{"formula": "Mo3WSe12", "sg": "P-1, #2", "xc": "DFT (r2SCAN)", "lowest zone-center optical phonon frequency (negative if imaginary) [1/cm]": 22.59}
{"formula": "blue gold (AuIn2)", "case": "+1.5% [110] uniaxial strain", "xc": "DFT-PBEsol", "lowest zone-center optical phonon frequency (negative if imaginary) [1/cm]": 113.1}
{"formula": "Y2ZnAl3", "sg": "P3m1, #156", "xc": "DFT-PBEsol", "lowest zone-center optical phonon frequency (negative if imaginary) [1/cm]": 94.37, "basal-plane ρe-ph at 300 K [uOhm cm]": 30.70, "phonon-induced electrical resistivity in the c direction at 300 K [uOhm cm]": 99.88, "electron-phonon coupling strength λ": 0.445, "mean free path of electrons at 300 K [nm]": 5.954}
{"formula": "CsKRb2Mg4P4", "sg": "I4mm, #107", "case": "(100)-plane biaxial strain: -1%", "xc": "DFT (r2SCAN)", "lowest zone-center optical phonon frequency (negative if imaginary) [1/cm]": 63.71, "ε∞ (isotropic average)": 5.541, "n_avg (long-wavelength limit, mean over directions)": 2.354}
{"formula": "BaSr3Ni4Si4", "sg": "I4mm, #107", "case": "(100)-plane biaxial strain: +2.25%", "xc": "DFT (r2SCAN)", "lowest zone-center optical phonon frequency (negative if imaginary) [1/cm]": 61.47}
{"formula": "MgY2Te4", "sg": "R-3m, #166", "xc": "BEEF-vdW", "lowest zone-center optical phonon frequency (negative if imaginary) [1/cm]": 28.22}
{"formula": "Ta2Nb4CN2", "sg": "C2, #5", "xc": "SevenNet-0 (machine-learned potential)", "lowest zone-center optical phonon frequency (negative if imaginary) [1/cm]": 97.14}
{"formula": "BaCaNb2B8", "sg": "Immm, #71", "xc": "DFT (r2SCAN)", "lowest zone-center optical phonon frequency (negative if imaginary) [1/cm]": 108.6}
{"formula": "alpha-CF4", "sg": "C2/c", "case": "at 4 GPa", "xc": "DFT (LDA)", "lowest zone-center optical phonon frequency (negative if imaginary) [1/cm]": 86.51}
{"formula": "Ca2ScNbO6", "sg": "R-3", "xc": "DFT-PBEsol", "lowest zone-center optical phonon frequency (negative if imaginary) [1/cm]": -93.55, "ε∞ (isotropic average)": 4.970, "n_avg (long-wavelength limit, mean over directions)": 2.229, "Δn (ne − no)": -0.007}
{"formula": "MgZnHgO3", "sg": "P2/m, #10", "case": "+1% [001] uniaxial strain", "xc": "DFT (r2SCAN)", "lowest zone-center optical phonon frequency (negative if imaginary) [1/cm]": 67.97, "ε∞ (isotropic average)": 5.504, "n_avg (long-wavelength limit, mean over directions)": 2.346}
{"formula": "SrMgScPt2", "sg": "I-4m2, #119", "case": "at the lattice parameters of SrMgTiPt2", "xc": "PET-OMat-S (machine-learned potential)", "lowest zone-center optical phonon frequency (negative if imaginary) [1/cm]": 91.15}
{"formula": "WO3", "sg": "Pbcn", "case": "-0.5% uniaxial strain along [100]", "xc": "CHGNet 0.3.0 (machine-learned potential)", "lowest zone-center optical phonon frequency (negative if imaginary) [1/cm]": 29.10}
{"formula": "ScAg2GaS4", "sg": "I-4", "xc": "MACE-MPA-0 (machine-learned potential)", "lowest zone-center optical phonon frequency (negative if imaginary) [1/cm]": 38.78}
{"formula": "Cd2Zn3Se3TeS", "sg": "Cm, #8", "xc": "DFT-PBEsol", "lowest zone-center optical phonon frequency (negative if imaginary) [1/cm]": 36.18}
{"formula": "MnGa2", "sg": "P4/mmm, #123", "xc": "DFT-PBEsol", "lowest zone-center optical phonon frequency (negative if imaginary) [1/cm]": 131.2}